First-principles data

PET-OMat-S (machine-learned potential) gives tetragonal MnCuScGe<sub>2</sub> (#119) an elastic constant C44 of 39.86 GPa, a Poisson's ratio (Hill average) of 0.344, a longitudinal speed of sound in a polycrystal of 4.892 km/s, a transverse speed of sound in a polycrystal of 2.387 km/s and an elastic Debye temperature of 315.2 K. PET-OMAD-S (machine-learned potential) predicts that tetragonal BiTi<sub>2</sub>Zr<sub>2</sub>Sb (#107) has an elastic constant C44 of 31.85 GPa, a Poisson's ratio (Hill average) of 0.342, a longitudinal speed of sound in a polycrystal of 4.401 km/s, a transverse speed of sound in a polycrystal of 2.158 km/s and an elastic Debye temperature of 263.5 K. PET-OMAD-S (machine-learned potential) gives defect chalcopyrite Al<sub>2</sub>HgTe<sub>4</sub> an elastic constant C44 of 25.96 GPa, a Poisson's ratio (Hill average) of 0.246, a longitudinal speed of sound in a polycrystal of 3.012 km/s, a transverse speed of sound in a polycrystal of 1.748 km/s and an elastic Debye temperature of 182.7 K. SevenNet-l3i5 (machine-learned potential) predicts that tetragonal VLiBeO<sub>4</sub> (#82) has an elastic constant C44 of 40.31 GPa, a Poisson's ratio (Hill average) of 0.229, a longitudinal speed of sound in a polycrystal of 6.045 km/s, a transverse speed of sound in a polycrystal of 3.586 km/s and an elastic Debye temperature of 521.5 K.